Formula & Symmetry & System & Method & Remark & Result \\
\hline
Ge(111) surface with each topmost Ge atom bonded to one H atom & - & etch step (*Ge)3GeH + Br2(g) → (*Ge)2GeHBr + *GeBr (Br2 breaking the Ge-Ge back bond), 1.25 nm² cell & r2SCAN+rVV10 & a ligand bridges two atoms, which the equation doesn't show; other bonds change too & ZPE correction to the reaction energy (separated reactants → product) 0.02 eV \\
CH3C(CH3)C(CH3)CH3 adsorbed on the Al/Ru termination of RuAl(110) & - & - & detailed balance with unit sticking on optB88-vdW//rev-vdW-DF2 & the same calculation in rev-vdW-DF2 missed its lab check on binding energies & log10 of the desorption rate constant in s⁻¹ at 200 °C 6.8; log10 of the desorption rate constant in s⁻¹ at 300 °C 8.9; log10 of the desorption rate constant in s⁻¹ at 400 °C 10.4 \\
α-cristobalite SiO2(101) with 2.4 OSiMe3 and 2.4 OH per nm² & - & Si atom (in a molecule with no bond to the surface; bonded to 3 O and C) of intact adsorbed SiPh(OMe)3, coverage 0.61 per nm² & r2SCAN ΔSCF on r2SCAN+rVV10 geometries & its lab check passed, but had no case like this; one of several forms of this termination & Si 2p3/2 BE (vs. E_vac of the adsorbate-free surface, one-point calibration to experiment) 106.97 eV; ΔEB(Si 2p3/2) relative to the substrate line -0.87 eV; initial-state contribution to the Si 2p3/2 core-level shift relative to the substrate peak -0.64 eV; core-hole screening contribution to the Si 2p3/2 BE shift relative to the substrate signal -0.23 eV \\
O-substitutional P in freestanding ML BiOCl & - & - & HSE & such sites, shapes and spins missed their lab check & total magnetic moment (spin only) in charge state -2 1 μB; nearest-neighbor P–Bi distance in charge state -2 2.58 Å; Bader net charge on phosphorus in charge state -2 -0.75 e \\
hydroxylated (-111) face of monoclinic-phase ZrO2 bearing 4.5 bridging OH groups per square nanometer & - & surface Zr atom (bonded to 6 O; 1.8 Å below the adsorbate-free surface's top heavy atom) beside reacted Hf(NEt2)4 (turned into C16H41HfN4 (with H from the slab, on O)), coverage 0.56 per nm² & r2SCAN ΔSCF on r2SCAN+rVV10 geometries & its lab check passed, but had no case like this; its calibration, in a metal, may not carry over; other products may be lower; less sure for a transition metal in a compound & Zr 3d5/2 BE (vs. E_vac of the adsorbate-free surface, one-point calibration to experiment) 186.16 eV \\
clean (100)-oriented TiN surface & - & Si atom (in SiH3; bonded to 3 H, and to 2 Ti of the surface) of the adsorbed product of the step Si2H6 → SiH3* + SiH3*, coverage 0.86 per nm² & r2SCAN+rVV10 & the product may have lower forms & min. Si-H bond distance 1.50 Å; largest bond length d(Si–H) 1.56 Å; minimum Si–Ti bond distance to the substrate 2.65 Å; maximum bond length r_max(Si–Ti_surf) 3.04 Å; height above the topmost non-hydrogen atom of the adsorbate-free surface 2.4 Å \\
N on O's site with added H near the interface of amorphous Al2O3 on amorphous InGa3Zn2O8 & - & 0.2 Å into the amorphous InGa3Zn2O8 from interface 1 & TASK & one site in one model; the glass itself may hold the carrier; the passivant doesn't stay bonded at the defect; includes a wider rearrangement of the stack; an unsure charge correction; its depth differs with its charge; the same calculation in HSE06 missed its lab check & +6/+4 trap level above the valence band edge of amorphous InGa3Zn2O8 0.35 eV \\
reaction Ru(CH2CHCHCH2)(PhEt)* → Ru(CH2CHCHCH)(PhEt)* + H* on Ru(0001) & - & PhEt: ethylbenzene & optB88-vdW//rev-vdW-DF2 & the same calculation in rev-vdW-DF2 missed its lab check; a bond is so stretched that an adsorbate may be little more than its pieces & energy barrier for the surface reaction from the adsorbed initial state 0.56 eV \\
GaAs & - & nearest-neighbor Be_Ga–Vac_As pair, net spin 1 μB at charge +1 and 0 μB at charge 0, in a metastable form at charge +1 and 0 & DD-r2SCAN & one charge is never the lowest (negative U); from an extrapolated curve; such values missed their lab check & energy released on relaxing charge state +1 from the equilibrium geometry of charge state 0 to its own 0.68 eV \\
single layer of MoS2 & - & one impact of a neutral 25 eV Ar atom, incident along the normal, aimed at a point 0.1 Å from the highest atom, which is S, on a line that passes 0.10 Å from S at the top and 1.73 Å from Mo 1.6 Å below the top, slab at 0 K & r2SCAN molecular dynamics & not checked against measurements; one trajectory, not a mean & number of unrestored bonds in the slab between the remaining atoms, after relaxing 0.00; newly formed bond count in the slab among the atoms that remain, after relaxation 0.00 \\
Al(EtCp)I adsorbed on Al-terminated Ni2Al3(10-11) & - & - & rev-vdW-DF2 & some starts fell apart, so it may be short-lived & net adsorbate charge (Bader partitioning of the electron density) -1.77 e; work function shift on adsorption at 1 adsorbate per 1.21 nm² 0.13 eV; highest harmonic vibrational frequency of the adsorbate 3082 cm⁻¹ \\
the gas-phase ligand exchange RuOF4 + SiH(CH3)3 → RuH(O)F3 + SiF(CH3)3 & - & - & transition-state theory with Eckart tunneling on ωB97M-V//ωB97X-D3(BJ) & not checked against measurements; a lower saddle may exist & log10 of the reaction efficiency k/k_coll at 100 °C in the high-pressure limit -8.3; log10 of the reaction efficiency k/k_coll at 200 °C in the high-pressure limit -7.7; log10 of the reaction efficiency k/k_coll at 300 °C in the high-pressure limit -7.3; log10 of the reaction efficiency k/k_coll at 400 °C in the high-pressure limit -7.0 \\
Cl-doped GaN (P63mc, 6.25% of N sites substituted, 2.7×10²¹ cm⁻³) & - & periodic array of neutral dopants, at the undoped r2SCAN lattice, no spin-orbit coupling & r²SCAN & not checked against measurements; the structure may be peculiar to so small a cell; its carriers are neither clearly free nor bound & calculated minimum filled-to-empty band gap E_gap of the doped material across the Brillouin-zone sampling points 0.197 eV \\
Co monomer on Mo(110) with a quarter of the first-layer atoms replaced by Pt & - & - & transition-state theory on RPBE with r2SCAN+rVV10's prefactor & not checked against measurements; functionals disagree on its spin; the added element's arrangement is assumed; the prefactor is assumed, and may be tenfold off & exchange rate per path with a surface atom at 25 °C 5.1 s⁻¹; exchange rate per path with a surface atom at 100 °C 1400 s⁻¹; exchange rate per path with a surface atom at 250 °C 790000 s⁻¹; exchange rate per path with a surface atom at 400 °C 2.7e+07 s⁻¹ \\
reactant complex of the gas-phase oxidative addition Rh(C2H4)(acac) + N2H4 → Rh(C2H4)(acac)(NH2)2 & - & singlet; acac: acetylacetonate & ωB97X-D3(BJ) & - & S − ΣS(free reactants) at 298 K, 1 bar -169.3 J/(mol K); q_Hirshfeld (first reactant fragment) -0.21 e \\
Ga-Zn-O in the amorphous phase (Ga:Zn at. ratio 5:1) & - & Zn atom (neighbours O at 1.91, 1.93, 2.00 and 2.03 Å; nearest metal Ga at 2.84 Å; 2.54 Å from the defect) at an O vacancy (charge +2; the missing O was bonded to 3 Ga and 1 Zn; nearest metals Ga at 1.9 Å, Ga at 2.3 Å, Zn at 2.5 Å, Ga at 2.8 Å and Ga at 3.0 Å) & r²SCAN & such values missed their lab check; a learned potential made the glass; includes a lasting rearrangement of the glass; the sign means little, as η is near 1 & ⁶⁷Zn NQCC (C_Q) 18.0 MHz; asymmetry parameter of the nuclear quadrupole interaction 0.96 \\
β-ZrF4(100) carrying one extra ZrF4 formula unit & - & reaction Zr* + 4 F* + PEt3(g) → ZrF4(PEt3)(g) at the added Zr atom (originally bonded to 6 F), 1.54 nm² cell & rev-vdW-DF2//r2SCAN+rVV10 & not checked against measurements & overall reaction energy per atom removed 0.49 eV \\
gas-phase reaction of Rh(hfac)(CO)2 with Si2H6 to give Rh(SiH3)2(hfac)(CO)2 & - & hfac: hexafluoroacetylacetonate & ωB97X-D3(BJ) & - & Si···Si separation in the product (cleaved bond) 3.12 Å; residual Mayer bond order of the cleaved Si-Si bond in the product 0.07; d(Rh–Si) of the new bond in the product 2.34 Å; Mayer bond order of the new Rh-Si bond in the product 0.91; q_Hirshfeld(Rh) in the product 0.25 e \\
cation-codoped polar orthorhombic Hf0.5Zr0.5O2 containing Y (6.25% of cation sites) and W (3.12% of cation sites) & - & stress-free, one quasi-random Zr15Hf14Y2WO64 cell, single domain, axis 1 the long one and 3 along the polarization as counted from fluorite & GGA-PBEsol & not checked against measurements & elastic modulus C11 355 GPa; elastic modulus C22 373 GPa; elastic modulus C33 364 GPa; elastic modulus C23 125 GPa; elastic modulus C13 110 GPa; elastic modulus C12 140 GPa \\
N vacancy near the pseudomorphic Al0.5Ga0.5N/GaN(0001) interface & - & 6.1 Å into the GaN from interface 2, the N face, (000-1), of GaN against Al0.5Ga0.5N, at a site bonded to 4 Ga & HISS & one site in one model; a metastable level in HSE06; the same calculation in HSE06 missed its lab check & energy of the +3/+2 transition level relative to the valence-band edge of GaN 0.93 eV; energy of the +2/+1 transition level relative to the valence-band edge of GaN 0.86 eV \\
amorphous In-Ga-Zn oxide (In:Ga:Zn = 3:1:1) & - & Zn atom (bonded to 4 O; 3.66 Å from the defect) at interstitial H (charge -1; as H on metal; nearest metals Zn at 1.6 Å, In at 2.3 Å, In at 2.6 Å, Zn at 3.7 Å and Ga at 3.7 Å) & r²SCAN & not checked against measurements; a learned potential made the glass; usually not the lowest form at this charge; includes a lasting rearrangement of the glass; without the cell's charged background, about 0.2 eV higher per unit of positive charge; with the core hole its sign may differ & initial-state zinc 1s core-electron binding energy minus its mean value in the film without defects 0.04 eV; initial-state Zn 1s core-level binding energy shift relative to the same atom in the defect-free structure 0.05 eV \\
rhombohedral LaAlO3 & R-3c & Mg on Al's site, in the growth that favours it most, with chemical potentials relative to the elements of -4.85 eV for Mg and -7.22 eV for Al & r2SCAN with HSE06 band edges + a polaron self-interaction correction & not checked against measurements & E_form at the VBM (q = 0) 1.57 eV \\
Pca2₁ HfO2 with 6.25% Nd on cation sites, compensated by vacancies on 1.56% of O sites & - & (111) film at +2% biaxial strain, one quasi-random Hf30Nd2O63 cell, uniform polarization reversal with oxygen crossing the cation planes, through Pbcm & HSE06 on r2SCAN+rVV10 geometries & 4f levels left out & calculated bandgap (at the transition state) 5.0 eV \\
amorphous indium gallium zinc oxide with an atomic ratio of In:Ga:Zn = 10:1:1 & - & O atom (bonded to 4 In; 3.48 Å from the defect) at interstitial H (charge +1; as a hydroxyl; nearest metals In at 2.7 Å, In at 2.7 Å, In at 2.7 Å, In at 3.2 Å and In at 3.2 Å) & LAK on r2SCAN geometries & such values missed their lab check; a learned potential made the glass; the structure isn't a minimum in HSE06 & NQCC C_Q for ¹⁷O 2.36 MHz \\